{"compound": "trigonal PbV2Cl6", "space_group": "P-31m", "method": "r2SCAN+U+rVV10", "first-neighbor distance r(V–Cl) [Å]": 2.49, "first-neighbor distance r(Pb–Cl) [Å]": 2.89}